Crystal; Symmetry; Case; Functional; Remark; Result
CdRb4P2; R-3m; -; r²SCAN; -; V/N 40.6 A^3/atom
InCoSc2 (110); P4/mmm; 6.7 Å thick film; r²SCAN; -; magnetization M 0.04 μB per atom
CuSn2As3; Cc; (010) surface, 18.7 Å film; r²SCAN; -; E_surf 0.66 J m⁻²
SnAlTi2; P4/mmm; neutral aluminum-on-tin antisite, supercell size: 32 atoms; r²SCAN; -; density of states N(E) averaged over approximately EF ± 0.4 eV 0.689 states/eV per atom
AlNb2Ta (110); P4/mmm; 7.2 Å thick film; rev-vdW-DF2; doubtful: it includes the strain energy of another functional's geometry; E_surf 2.37 J m⁻²
Ga4PdSc5 (110); P4/mmm; 4.7 Å thick film; WC; -; density of states N(E) averaged over approximately EF ± 0.2 eV 1.204 states/eV per atom
ZnPdAgSi2; C2; -; DFT-LDA; -; density of states N(E) averaged over approximately EF ± 0.4 eV 0.275 states/eV per atom
PtAu4Ag; Cmc21; -; DFT-LDA; doubtful: it includes the strain energy of another functional's geometry; formation energy per atom 0.02 eV/atom
AlAu2Sr2; C2/m; neutral missing strontium atom (8-fold site), supercell size: 30 atoms; r²SCAN; -; "avg. 1NN radial relaxation around the defect (+ outward, − inward) 0.168 Å; maximum displacement of a host atom from its unrelaxed position 0.541 Å"
Ca2CoNiN2; Pmmm; neutral N vacancy (next to 2 Co), 24-atom cell; GGA-PBEsol; -; "spin polarisation of the electronic states near the Fermi level -29.05 %; total magnetization of the cell 3.011 Bohr magnetons; largest on-site spin moment 1.207 Bohr magnetons"
Mo2SSe3; Pmm2; chromium replacing molybdenum (site 3 of 4), site fraction 1/8; evGW0@r2SCAN; -; "computed largest Eg near the Fermi energy 1.051 eV; computed E_gap (HOMO-LUMO) 1.051 eV"
NbScB3; Cmcm; neutral missing boron atom (site 1 of 3), 50-atom simulation cell, with respect to the elemental phases; HSE; doubtful: it includes the strain energy of another functional's geometry; ΔEf 3.50 eV
SnNb3S6; P6322; neutral sulfur-on-tin antisite, 40-atom simulation cell, with respect to the elemental phases; GGA-PBEsol; -; ΔEf 2.33 eV
CdSn3Te4; Cmmm; -; GGA-PBEsol; -; formation energy per atom -0.27 eV/atom
Zn4BeS5 (100); I-4m2; 5.6 Å thick film; r²SCAN; doubtful: it includes the strain energy of another functional's geometry; E_surf 0.60 J m⁻²
ZnCd4SeTe4; I-4m2; -; r2SCAN+SOC; -; computed direct band gap 0.844 eV